Q: What does linear response in r2SCAN give for SrMg6Cd2 (space group P4/mmm)?
A: The electron-phonon coupling λ is 0.33.